Simulation summary

When a Zn atom (bonded to 4 O; to 3 O without the defect; 3.12 Å from the defect) at interstitial H (charge -1; as a hydroxyl; nearest metals Ga at 2.4 Å, In at 2.5 Å, In at 2.7 Å, In at 2.9 Å and In at 3.1 Å) in am-InGaZnO<sub>4</sub> is calculated with r2SCAN (remark: not checked against measurements; a learned potential made the glass; metals trap two of the electrons, and in HSE06 such forms are almost never as stable as charge +1; includes a lasting rearrangement of the glass; without the cell's charged background, about 0.2 eV higher per unit of positive charge; with the core hole its sign may differ), the Zn 1s XPS binding energy shift (initial-state approximation) referenced to the mean of all Zn sites in the defect-free film is 0.31 eV and the initial-state Zn 1s core-level binding energy shift relative to the same atom in the defect-free structure is -0.51 eV.